[PBE+U] lithium iron oxide LiFeO2 [I-42d]: site magnetic moment (max.) = 3.59 μ_B, J_s = 0.00 T, magnetic energy difference ΔE = E_other − E_FM (lowest-energy other order) = -334 meV per magnetic atom; vs experiment: LiFeO2 (tetragonal, I41/amd): ordered moment = 4.5 μB (for Fe, 77 K)
[r²SCAN+rVV10] rubidium cobalt oxide RbCoO2 [P4/nmm]: B_0 = 74 GPa
[PBE0] Tl2GeF6 [P-3m1]: calculated direct band gap = 7.00 eV, mass per unit volume = 6.43 g/cm^3, energy relative to competing phases = 5 meV/atom
[DFT-PBE] ZrOsGa [P-62m]: formation energy = -0.46 eV atom⁻¹
[DFT-r2SCAN] Tc-Al compound Tc2Al [I4/mmm]: formation energy = -0.46 eV atom⁻¹
[DFT-r2SCAN] Pt-Pb compound Pt7Pb [I4/mmm]: mass per unit volume = 20.16 g/cm^3, energy relative to competing phases = 57 meV/atom, cohesive energy E_c = 5.34 eV atom⁻¹, electronic DOS g(E_F) = 1.07 per eV per atom
[DFT-r2SCAN] sodium gold oxide Na3AuO3 [P42/mnm]: mass per unit volume = 5.28 g/cm^3, energy relative to competing phases = -42 meV/atom, cohesive energy E_c = 3.37 eV atom⁻¹; vs experiment: density = 5.2 g/cm³
[DFT-r2SCAN] CeCo4B [P6/mmm]: formation energy = -0.19 eV atom⁻¹
[DFT-r2SCAN] magnesium zirconium telluride MgZr3Te6 [R-3]: mass per unit volume = 6.00 g/cm^3, energy relative to competing phases = 21 meV/atom, cohesive energy E_c = 4.29 eV atom⁻¹, electronic DOS g(E_F) = 0.46 per eV per atom
[DFT-r2SCAN] lithium manganese nitride Li3Mn5N4 [Cm]: formation energy = -0.48 eV atom⁻¹
[PBEsol+DMFT at 600 K] double perovskite Ca2FeOsO6 [P21/c], double counting: following, kelvin: 600: minimum of the magnetic-ion character at the VBM and at the CBM (DMFT, 0 if gapless or if the gap is set by a wide band) = 0.0 %
[DFT-r2SCAN] KFe2Te2 [Cmmm]: volume per atom = 26.4 Å³/atom